DFT results

PBEsol gives Ti₄WIn₃ in P4/mmm a formation energy of -0.19 eV atom⁻¹.
EAM (force field) predicts that FeCu7 in I4/mmm has a bulk modulus of 135 GPa.